Computed values

rock-salt ZrN, uniaxial strain ε = +1% along [110] | vdW-DF2 | density of electronic states g(E) within roughly 0.2 eV on either side of the Fermi level: 0.375 states/eV per atom | mean magnitude of the group velocity on the Fermi surface: 9.247 10⁵ m/s | energy difference ΔE with respect to the unstrained lattice: 1.073 meV atom⁻¹ | σ_uniaxial (tensile > 0): 2.704 GPa